| Crystal | Space group | System | Theory | Result |
|---|---|---|---|---|
| K2NaRhF6 | Fm-3m | - | r²SCAN | n-type DOS effective mass 4.7 m₀; NC (300 K) 2.6e+20 cm^-3; energy separation between the two lowest conduction bands 0.28 eV; hole effective mass mh* 9.7 m₀; density-of-states mass md* for holes 29 m₀; effective DOS Nv (T = 300 K) 3.8e+21 cm^-3 |
| Zr₅Co₄Zn | P4/mmm | - | r²SCAN | Fermi-level DOS projected onto Zr 4d orbitals (per eV per Zr atom) 0.58; Fermi-level DOS projected onto Co 3d orbitals (per eV per Co atom) 0.17; Fermi-level DOS projected onto Zn 3d orbitals (per eV per Zn atom) 0.010 |
| RbK₃Na₂Br₆ | C2/m | - | r2SCAN+rVV10 | ΔEf -1.89 eV/atom |
| Zr₅Ge₃ | I4/mcm | - | r²SCAN | bare conduction-electron plasma energy Ep 2.56 eV; unscreened plasma energy (minimum over polarisation directions) 1.76 eV; lowest-energy plasmon 17.41 eV; opaque-surface solar absorptance α_sol 48 %; daylight transmission at 10 nm thickness 27 %; spectral extent of optical hyperbolicity 0.00 eV |
| SrMgRhSn₂ | P4/nmm | - | r²SCAN | lightness (L*) 77; CIELAB red-green coordinate a* -7; b* coordinate in CIELAB colour space 6; CIELAB chroma 9 |
| Ta₅Ge | Cmmm | - | r²SCAN | bare conduction-electron plasma energy Ep 3.65 eV; unscreened plasma energy (minimum over polarisation directions) 3.07 eV; lowest-energy plasmon 21.63 eV; opaque-surface solar absorptance α_sol 41 %; daylight transmission at 10 nm thickness 19 %; spectral extent of optical hyperbolicity 0.00 eV |
| SrAg2VS4 | I222 | - | r²SCAN | mean Bader atomic volume of silver 20.2 Å^3; mean Bader atomic volume of strontium 19.4 Å^3; mean Bader atomic volume of vanadium 10.3 Å^3; mean Bader atomic volume of sulfur 26.8 Å^3 |
| Ba₂Pt₄InSb₃ | P4̄m2 | - | r²SCAN | Fermi-level density of states g(EF) in the presence of SOC 0.52 per eV per atom |
| ordered Sn₀.₅Ge₀.₅Te | R3m | 119Sn Mössbauer resonance | r2SCAN+rVV10 | Sn Mössbauer shift δ (w.r.t. CaSnO₃ or SnO₂) 3.30 mm/s; Mössbauer quadrupole splitting of tin 0.54 mm/s; main component Vzz of the EFG tensor at Sn -6.50 ×10²¹ V/m²; EFG asymmetry parameter η at the Sn site 0.00 |
| Ba₄SbSe₂Br | I4/mmm | - | r2SCAN+rVV10 | ΔEf -2.08 eV/atom |
| La₂Rh₃Sn | R3̄m | - | r²SCAN | imaginary part of the interband dielectric function at 3 eV 17; imaginary part of the interband dielectric function at 5 eV 9.1 |
| BaTi(PO₄)₂ | P3̄m1 | - | r²SCAN | in-plane (ab) hole effective mass 3.4 m₀; effective hole mass along the crystallographic c axis 4.2 m₀ |
| MnSnS4 | P2/m | - | r2SCAN+rVV10 shifted to the HSE06 gap | calculated optical absorption onset relative to Eg 0.50 eV; direct optical absorption onset E_onset at 10 μm⁻¹ 1.68 eV; linear absorption coefficient (direct transitions, 589 nm) 26 per μm; ideal solar cell efficiency for a 0.5 μm thick absorber with direct absorption only 19.4 % |
| Ba2Zn3Al4Ge | P-4m2 | - | r²SCAN | imaginary part of the interband dielectric function at 0.5 eV 83; imaginary part of the interband dielectric function at 0.75 eV 50; imaginary part of the interband dielectric function at 1 eV 27; imaginary part of the interband dielectric function at 1.25 eV 17; imaginary part of the interband dielectric function at 1.5 eV 19; imaginary part of the interband dielectric function at 2 eV 22 |
| BaIrF6 | R-3 | - | r²SCAN | μ0M 0.10 T |
| SrYB₁₂ | P4/mmm | - | r²SCAN | shear modulus 108 GPa; modulus of elasticity 266 GPa; Poisson coefficient 0.23; density ρ 3.60 g/cm³; bulk modulus 167 GPa; universal anisotropy 2.2 |